crystal  case  functional  remark  Zn 1s binding energy shift without final-state effects, relative to the Zn average in the defect-free film [eV]  initial-state Zn 1s core-level binding energy shift relative to the same atom in the defect-free structure [eV]
amorphous InGaZnO4  Zn atom (bonded to 4 O; 3.61 Å from the defect) at an O vacancy (charge +2; the missing O was bonded to 1 In and 2 Ga; nearest metals Ga at 1.9 Å, Ga at 2.2 Å, In at 2.3 Å, Zn at 2.8 Å and Zn at 2.9 Å)  DFT-r2SCAN  not checked against measurements; a learned potential made the glass; without the cell's charged background, about 0.2 eV higher per unit of positive charge; with the core hole its sign may differ  0.19  0.10